Simulation summary

AuAsO2 (space group C2/m) by DFT-PBEsol → conduction-band effective mass 0.38 mₑ
LaHfNbO6 (space group P312) by DFT-r2SCAN → conduction-band effective mass 1.74 mₑ
CaPb2Te3 (space group C2/m) by DFT-r2SCAN → conduction-band effective mass 0.19 mₑ
Na2BeGeSb2 (space group P3m1) by SCAN (remark: doubtful) → conduction-band effective mass 0.07 mₑ
RbKLiP (space group P6_3mc) by DFT (LDA) (remark: doubtful: it relaxed to a cell whose proportions differ from the given one's by over 8%) → conduction-band effective mass 0.19 mₑ
C4H9NO4Se (space group Pc) by DFT-r2SCAN → conduction-band effective mass 2.46 mₑ
W4S6TeSe (space group P1) by rev-vdW-DF2 → conduction-band effective mass 0.57 mₑ
Cs2AuH5 (space group I4mm) by optB88-vdW → conduction-band effective mass 0.72 mₑ
Rb4Ta3NbO12 (space group Im-3m) by DFT-r2SCAN → conduction-band effective mass 0.43 mₑ
BaCdPCl (space group R3m) by DFT-r2SCAN → conduction-band effective mass 0.20 mₑ
KH2PO3S (space group Cm), biaxial ε∥ = +2%, (001) plane by vdW-DF → conduction-band effective mass 0.47 mₑ
CdTiO3 (space group Pnma) by DFT-r2SCAN (remark: doubtful) → conduction-band effective mass 0.89 mₑ
Ba2PbO2S2 (space group P2_1/m) by DFT-r2SCAN → conduction-band effective mass 0.47 mₑ
HgCdS2 (space group R3m) by DFT-r2SCAN → conduction-band effective mass 0.06 mₑ
LiNbO3-type MgTiO3 (space group R3c), +2.25% uniaxial strain along [1-100] by DFT (LDA) (remark: doubtful) → conduction-band effective mass 1.90 mₑ
SnPtS3Se (space group Pm) by r2SCAN+rVV10 → conduction-band effective mass 0.54 mₑ